Computed values

Calculations on a neutral N interstitial in ZrFe10Si2 [C2/m] (26-atom cell, from the pure elements) with DFT-PBEsol (remark: doubtful: it relaxed to a cell whose proportions differ from the given one's by over 8%) yield a defect formation energy of 0.0 eV.

Calculations on a neutral In vacancy (site 3 of 4) in In4Ga2Se5S [P3m1] (36-atom cell, from the pure elements) with MS1 (remark: doubtful: it includes the strain energy of another functional's geometry) yield a defect formation energy of 2.5 eV.